Within PBEsol on HSE06 geometries, Ga on Zr's site next to Ge on Zr's site in monoclinic ZrO2 (P21/c) (charge 0, spin 1/2, about C1 symmetry, nucleus: Zr with 7 O at 2.09 to 2.25 Å, 3.36 Å from the atom with the most spin) (remark: a lower, rearranged state exists; the isotropic part lacks core polarization) is found to have an axial ⁹¹Zr hyperfine coupling b (A∥ = a + 2b) of 0.24 MHz.
An Au-on-Hf substitution (AuHf) in ordered Hf₀.₅Zr₀.₅O₂ (Pc) (polar orthorhombic phase, Hf and Zr in alternate (001) planes, charge 0, spin 1/2, about C1 symmetry, nucleus: Zr with 7 O at 2.02 to 2.26 Å, 2.13 Å from the atom with the most spin) was studied in r2SCAN on HSE06 geometries (remark: hardly checked against measurements for such a metal; the isotropic part lacks core polarization; in a test radical the isotropic part was over 25% off the all-electron value), where its axial ⁹¹Zr hyperfine coupling b (A∥ = a + 2b) equals 0.21 MHz.
Within PBEsol on HSE06 geometries, a N–N defect pair (NO–NO) in zircon-type ZrSiO₄ (charge +1, spin 1/2, about C1 symmetry, nucleus: Zr with 7 O at 2.10 to 2.29 Å and 1 N at 2.43 Å, 3.3 Å from the atom with the most spin) (remark: a lower, rearranged state exists; the isotropic part lacks core polarization) is found to have an axial ⁹¹Zr hyperfine coupling b (A∥ = a + 2b) of -6.24 MHz.
Within r2SCAN on HSE06 geometries, a Zr–Sc defect pair (ZrHf–ScHf) in m-hafnium(IV) oxide (charge 0, spin 1/2, about C1 symmetry, nucleus: Zr with 7 O at 2.02 to 2.28 Å, part of the defect, 3.77 Å from the atom with the most spin) (remark: the isotropic part lacks core polarization; in a test radical the isotropic part was over 25% off the all-electron value) is found to have an axial ⁹¹Zr hyperfine coupling b (A∥ = a + 2b) of -0.06 MHz.